Computed values

With HSE, we obtain for a W(i) center in rock-salt lead selenide in Fm-3m (remark: a lower state may be missing; spin-orbit coupling matters here, and is left out; less sure for a partly filled d or f shell; this method missed its lab check) a charge-state transition level (+4/+3) referenced to the VBM of 0.55 eV and a charge-state transition level (+4/+3) under the CBM of 0.17 eV.
Calculations on interstitially incorporated Mo in amorphous TiSi2O6 (mean over the most stable site of each cell) with r²SCAN (remark: not checked against measurements; a learned potential made the glass; charge or spin leaves the guest in some cells; an electronic state is unsure) yield a charge-state transition level (+1/0) referenced to the VBM of 3.13 eV.
Calculations on the N(O)-Y(Al) associate in corundum (aluminum oxide) (lowest-energy structure taken separately for each charge) with HSE (remark: the pair may not be bound; not checked against measurements) yield an acceptor ionization energy (0/−1) of 3.28 eV, a pressure coefficient of the energy separation from the VBM up to the (0/-1) level of 7 meV/GPa and a pressure coefficient of EC − ε(0/-1) of 44 meV/GPa.
Calculations on the Be(Si)-P(C) associate in 4H-silicon carbide (lowest-energy structure taken separately for each charge) with HSEsol (remark: not checked against measurements) yield an acceptor ionization energy (0/−1) of 0.77 eV, a pressure coefficient of the energy separation from the VBM up to the (0/-1) level of 9 meV/GPa and a pressure coefficient of EC − ε(0/-1) of -6 meV/GPa.